First-principles data

ZnAl [Pm-3m] by LDA => ΔE_f 0.13 eV atom⁻¹
Ge₃N₈Si₃ [No. 174], -1% biaxial strain parallel to (0001) by HSE06@PBE => theoretical E_g^dir 4.933 eV
N₄Ni₃ [No. 227] by optB88-vdW+U => electronic DOS in a window of about ±0.4 eV centered on the Fermi energy 0.525 states/eV per atom
Ca2InPO2 [I4/mmm] by PBE => ΔE_f -1.76 eV atom⁻¹
MgZnF4 [Cmmm] by HSE06@PBE => theoretical energy gap 7.31 eV
AsAuSSe [No. 38], at 1 gigapascals by LDA => theoretical energy gap 0.00 eV
Hg4TeSe3 [P-43m] by PET-OMAD-S (machine-learned potential) => arithmetic mean of the Voigt and Reuss shear moduli 13.63 GPa, modulus of elasticity (Hill average) 37.30 GPa, C11 57.13 GPa, C12 42.42 GPa, C44 20.57 GPa, Voigt-Reuss-Hill Poisson ratio ν_VRH 0.369
InN₆Sc₅ [No. 10], uniaxial strain ε = +2% along [010] by r2SCAN => harmonic average of the effective mass of holes over crystal directions 0.479 m0, strain energy E_s 5.349 meV atom⁻¹, uniaxial stress (tension positive) 7.287 GPa